Calculated properties

crystal; symmetry; system; method; result
fcc silver; -; -; RPBE; "density of states N(E) averaged over approximately E_F ± 0.2 eV 0.283 states/eV per atom; mean carrier speed at the Fermi energy 13.76 10⁵ m/s"
FePtPd2Ni4; P4mm; neutral Fe-on-Ni antisite (next to 4 Ni, 4 Pd and 4 Pt), 32-atom cell; PBEsol; "density of states N(E) averaged over approximately E_F ± 0.4 eV 1.154 states/eV per atom; spin polarization near the Fermi level -41.84 %; net spin magnetic moment per cell 27.79 μ_B; largest on-site spin moment 2.976 μ_B"
C2NbSi; P63mc; Al-on-Si substitution (Al(Si)), 1 in 8; r²SCAN; density of states N(E) averaged over approximately E_F ± 0.4 eV 0.360 states/eV per atom
ε-InSe; P-6m2; I substituting for Se (site 2 of 2), 1 in 16; PBE+D3(BJ); energy of substitution 0.8 eV